Simulation summary

Calculations on monoclinic FeNiP2Br2 [Pm, no. 6] with DFT (PBEsol) yield a formation energy of -0.28 eV atom⁻¹. Calculations on SnGeSb4S8 [C2/m] with rVV10 yield a formation energy of -0.40 eV atom⁻¹. With PET-OMat-S (machine-learned potential), we obtain for monoclinic Ni4SiGe3 [P21/m, no. 11] a formation energy of -0.33 eV atom⁻¹. With DFT (r2SCAN), we obtain for CaLaAl2O6 [Fm-3m] (remark: doubtful: it includes the strain energy of another functional's geometry) a formation energy of -3.30 eV atom⁻¹. With PET-OMAD-S (machine-learned potential), we obtain for cubic AlGa3Bi4 [P-43m, no. 215] a formation energy of 0.07 eV atom⁻¹. Calculations on In3GaSb4 [P-43m] with DFT (PBEsol) yield a formation energy of -0.07 eV atom⁻¹. With DFT (LDA), we obtain for monoclinic Pt2PdNiSi4 [Pm, no. 6] (remark: doubtful: it includes the strain energy of another functional's geometry) a formation energy of -0.67 eV atom⁻¹. Calculations on monoclinic MgZn2O3 [Cm, no. 8] with DFT (PBE) yield a formation energy of -1.85 eV atom⁻¹. With DFT (r2SCAN), we obtain for tetragonal La2ZnSiO6 [P4/mmm, no. 123] (remark: doubtful: it includes the strain energy of another functional's geometry) a formation energy of -3.05 eV atom⁻¹. With DFT (LDA), we obtain for hexagonal MgY2S4 [P-6m2, no. 187] a formation energy of -1.77 eV atom⁻¹. With PET-MAD-S 1.6 (machine-learned potential), we obtain for hexagonal Cu6CSe [P-6m2, no. 187] a formation energy of 0.54 eV atom⁻¹. With DFT (PBEsol), we obtain for monoclinic Cr3RuAs4 [P2/m, no. 10] a formation energy of -0.14 eV atom⁻¹. Calculations on tetragonal Ba2BiTaO6 [P4/mmm, no. 123] with revPBE (remark: doubtful: it includes the strain energy of another functional's geometry) yield a formation energy of -2.30 eV atom⁻¹. Calculations on Ba2ZrNbO6 [P4/mmm] with DFT (r2SCAN) (remark: doubtful: it includes the strain energy of another functional's geometry) yield a formation energy of -3.39 eV atom⁻¹. With DFT (PBEsol), we obtain for ScHf3Al12 [P4mm] (remark: doubtful: it includes the strain energy of another functional's geometry) a formation energy of -0.42 eV atom⁻¹. Calculations on trigonal ZnPbSeTe [P3m1, no. 156] with WC yield a formation energy of -0.26 eV atom⁻¹. With PBE+U, we obtain for ZnFeGaO4 [Imma] a formation energy of -1.95 eV atom⁻¹. With vdW-DF, we obtain for tetragonal Sn2Si3Ge5 [I-4m2, no. 119] a formation energy of 0.09 eV atom⁻¹. Calculations on rhombohedral La2ScAlO6 [R-3, no. 148] with revTPSS (remark: doubtful: it includes the strain energy of another functional's geometry) yield a formation energy of -3.46 eV atom⁻¹. With DFT (PBEsol), we obtain for trigonal Zn4GeSiO8 [P3m1, no. 156] a formation energy of -1.76 eV atom⁻¹. Calculations on monoclinic RbSrFe4As4 [C2/m, no. 12] with SevenNet-l3i5 (machine-learned potential) yield a formation energy of -0.42 eV atom⁻¹. With revPBE, we obtain for ZrRuPtSi2 [I-4m2] a formation energy of -0.85 eV atom⁻¹. With DFT (PBE), we obtain for orthorhombic NiSi (nickel monosilicide) [Pmmn, no. 59] a formation energy of -0.46 eV atom⁻¹. Experiment gives NiSi (Pnma) a formation enthalpy of -21.41 kcal/mol (298 K). With DFT (PBEsol), we obtain for trigonal CdMgSSe [P3m1, no. 156] a formation energy of -0.95 eV atom⁻¹.